ordered Sn0.1Si0.4Ge0.5 (Imm2), neutral Si vacancy (V_{Si}) (site 3 of 4), 30-atom cell, from the pure elements by PET-MAD-S 1.6 (machine-learned potential) → formation enthalpy 2.91 eV
MnAgSe2 (P-3m1), neutral Mn on the Ag site (Mn_{Ag}), 36-atom cell, from the pure elements by LDA (remark: doubtful: it includes the strain energy of another functional's geometry) → formation enthalpy -0.05 eV
BeNa2GeSe4 (I-4), neutral Na vacancy (V_{Na}) (site 2 of 2), 32-atom cell, from the pure elements by PET-OMat-S (machine-learned potential) → formation enthalpy 2.25 eV
HgKC2N2I (Cmcm), neutral I on the Hg site (I_{Hg}), 28-atom cell, from the pure elements by r²SCAN → formation enthalpy 2.43 eV
WTa2Hf2C5 (R-3m), neutral C vacancy (V_{C}) (next to 3 Ta and 3 W), 40-atom cell, from the pure elements by PET-OMAD-S (machine-learned potential) → formation enthalpy -0.27 eV
Al3ZnAg4Ca2 (P-4m2), neutral Ag vacancy (V_{Ag}) (site 3 of 3), 30-atom cell, from the pure elements by LDA (remark: doubtful: it includes the strain energy of another functional's geometry) → formation enthalpy 1.31 eV
MgCu2SbS4 (I-42m), neutral Mg vacancy, 32-atom cell, from the pure elements by PBEsol → formation enthalpy 2.63 eV
Nb4TaSe2S2 (C2/m), neutral Se vacancy (V_{Se}), 27-atom cell, from the pure elements by r²SCAN → formation enthalpy 3.35 eV
Sn3TaS6Se2, neutral Sn vacancy (V_{Sn}) (next to 6 S) in a sheet, 36-atom cell, from the pure elements by PET-OMAD-S (machine-learned potential) → formation enthalpy 3.20 eV
Ca3CrN3 (Cmcm), neutral Cr vacancy, 28-atom cell, from the pure elements by r²SCAN+rVV10 (remark: doubtful: it includes the strain energy of another functional's geometry) → formation enthalpy 4.40 eV
AgPdZr (P6_3/mmc), neutral Pd on the Zr site (Pd_{Zr}), 36-atom cell, from the pure elements by r²SCAN (remark: doubtful: the cell's symmetry or starting geometry may have kept it from a lower structure) → formation enthalpy 1.05 eV
Y2AgCu4Ga3 (P-4m2), neutral Y vacancy, 30-atom cell, from the pure elements by PET-OMat-S (machine-learned potential) → formation enthalpy 3.52 eV